| Formula | Space group | Case | Functional | Result |
|---|---|---|---|---|
| hexagonal NaPt2Se3 | No. 186 | neutral platinum vacancy (V_Pt) (4-fold site), 24 atoms per supercell | DFT (PBE) | computed gap between the highest occupied and lowest unoccupied levels 0.142 eV |
| C | - | substitutional silicon (Si_C) in a sheet, 5.56% Si substitution | RPBE | computed gap between the highest occupied and lowest unoccupied levels 0.067 eV |
| CuAu-ordered Ga2AsSb | P-4m2 | neutral Li interstitial, under +2.4% of biaxial strain in the (001) plane, 32-atom cell | r²SCAN+D4 | computed gap between the highest occupied and lowest unoccupied levels 0.000 eV |
| trigonal Hg2SeTe | No. 156 | - | DFT (PBEsol) | computed gap between the highest occupied and lowest unoccupied levels 0.000 eV |
| K3TaNb2O9 | Cm | N substituting for O (site 6 of 6), 11.1% N | HSEsol | computed gap between the highest occupied and lowest unoccupied levels 0.000 eV; total spin magnetic moment of the cell 1 μ_B; maximum site-projected spin moment 0.593 μ_B |
| orthorhombic Pb3Hf3N8 | No. 44 | substitutional carbon impurity at the nitrogen site (C_N) (site 4 of 4), 1-in-16 replacement | hybrid DFT (HSE06) | computed gap between the highest occupied and lowest unoccupied levels 0.000 eV |
| PtPdSe4 | P21/c | I substituting for Se (site 2 of 2), 1 in 16 | DFT (LDA) | computed gap between the highest occupied and lowest unoccupied levels 0.000 eV |
| chalcopyrite ZnSnP2 | No. 122 | neutral phosphorus vacancy (V_P), 32 atoms per supercell | hybrid DFT (HSE06) | computed gap between the highest occupied and lowest unoccupied levels 0.208 eV; maximum site-projected spin moment 0.093 μ_B |
| trigonal InAl2N3 | No. 156 | substitutional germanium impurity at the aluminum site (Ge_Al) (site 3 of 4), 1-in-12 replacement | DFT (PBEsol) | computed gap between the highest occupied and lowest unoccupied levels 0.000 eV |
| beta-Ge3N4 | P63/m | C substituting for N (site 2 of 2), 1 in 16 | PBE0@PBE | computed gap between the highest occupied and lowest unoccupied levels 2.507 eV; total spin magnetic moment of the cell 1 μ_B; maximum site-projected spin moment 0.244 μ_B |
| monoclinic LiScBi2O7 | No. 5 | - | PBEsol0 | computed gap between the highest occupied and lowest unoccupied levels 2.603 eV |
| trigonal Mo4S3Se5 | No. 156 | substitutional phosphorus impurity at the sulfur site (P_S) (site 1 of 3), 11.1% P substitution | PBE+D3(BJ) | computed gap between the highest occupied and lowest unoccupied levels 0.000 eV |